C₁₇H₁₅BrO₃ (P-1) / r2SCAN+rVV10 / Bader partial charge averaged over C sites 0.15 e / Bader partial charge averaged over H sites 0.06 e / Bader partial charge averaged over O sites -1.17 e / Bader partial charge averaged over Br sites -0.07 e